crystal; symmetry; functional; result
monoclinic CuZn6Al2; C2/m; DFT-r2SCAN; density of states at the Fermi level 0.24 per eV per atom
trigonal KLiSeCl6; P312; r²SCAN+rVV10; "K 3p electron count per atom (filled states) 6.0; occupied K 3p band centre relative to the VBM -11.28 eV; Se 4p electron count per atom (filled states) 2.9; Cl 3p electron count per atom (filled states) 5.4; occupied Cl 3p band centre relative to the VBM -1.31 eV"
monoclinic Ag2Sn3Se6; C2/m; DFT-r2SCAN; "imaginary part of the dielectric constant due to interband transitions at 3 eV 8.7; imaginary part of the dielectric constant due to interband transitions at 5 eV 11"
monoclinic ordered Sr0.2Ca0.8O; C2/m; r²SCAN shifted to the HSE06 gap; "RI (long-wavelength limit) 1.82; high-frequency dielectric constant ε∞ 3.31; 589 nm refractive index 1.85; long-wavelength Δn 0.001; birefringence at a wavelength of 589 nm 0.000; Abbe number Vd 42"
orthorhombic Rb5As2I2; Cmce; r²SCAN+rVV10; "average Bader volume of Rb 30.8 Å³; average Bader volume of As 47.3 Å³; average Bader volume of I 59.3 Å³"
tetragonal BaYTl2; P4/mmm; DFT-r2SCAN; "reflectance at 450 nm 53 %; reflectance at 550 nm 60 %; reflectance at 633 nm 63 %; reflectance at 650 nm 63 %"
monoclinic Cu3SeAt; Cm; r²SCAN+rVV10; "first-neighbor distance r(Cu–Se) 2.38 angstrom; distance between nearest copper atoms 2.43 angstrom; first-neighbor distance r(Cu–At) 2.65 angstrom"
hexagonal CaMgGe; P-62m; DFT-r2SCAN; "single-crystal elastic constant C11 109 GPa; single-crystal elastic constant C12 20.4 GPa; single-crystal elastic constant C13 23.9 GPa; single-crystal elastic constant C33 107 GPa; single-crystal elastic constant C44 48.1 GPa"
orthorhombic La2PdSn; Amm2; DFT-r2SCAN; "⟨q_Bader⟩(La) 1.39 e; ⟨q_Bader⟩(Pd) -1.42 e; ⟨q_Bader⟩(Sn) -1.36 e"
CdB3O3(OH)5·H2O; P-1; r²SCAN+rVV10 shifted to the HSE06 gap; "photon energy at which the direct absorption coefficient reaches 1 μm⁻¹ 6.87 eV; calculated offset of the absorption onset above the band gap 0.48 eV; photon energy at which the direct absorption coefficient reaches 10 μm⁻¹ 7.80 eV; α at 589 nm (direct transitions only) 0.00 per μm; ideal solar conversion efficiency of a 0.5 micron thick PV cell without phonon-assisted absorption 0.0 %"
monoclinic Pt3AuB; C2/m; DFT-r2SCAN; "unscreened plasma frequency 5.69 eV; RMS Fermi velocity 7.66 ×10⁵ m/s; resistivity–mean free path product (ρλ) 12.4 ×10⁻¹⁶ Ω m²; min. plasma freq. 5.08 eV; largest principal value of ωp 6.22 eV; electrical resistivity times electron mean free path (ρ·λ) for transport along the best axis 10.5 ×10⁻¹⁶ Ω m²"
orthorhombic RbCuAmS3; Cmcm; r²SCAN+rVV10; E_f -1.39 eV/atom
BaPdCu2Ga4; R-3m; DFT-r2SCAN; "bare intraband plasma frequency ħω_p 5.14 eV; smallest principal value of unscreened ħω_p 2.17 eV; lowest bulk plasmon energy 12.08 eV; plasmonic quality factor −ε1/ε2 at 633 nm 0.07; total solar absorptance of an opaque surface 38 %; visible transmittance T_vis at a film thickness of 10 nm 30 %"
monoclinic K3Ca2SbO6; C2/m; DFT-r2SCAN; "O 2p electron count per atom (filled states) 5.2; occupied O 2p band centre relative to the VBM -1.18 eV"
hexagonal LaZrNi8B2; P6/mmm; DFT-r2SCAN; "imaginary part of the dielectric constant due to interband transitions at 3 eV 11; imaginary part of the dielectric constant due to interband transitions at 5 eV 8.7"
orthorhombic La3Ni4P4; Immm; DFT-r2SCAN; "imaginary part of the dielectric constant due to interband transitions at 3 eV 10; imaginary part of the dielectric constant due to interband transitions at 5 eV 8.0"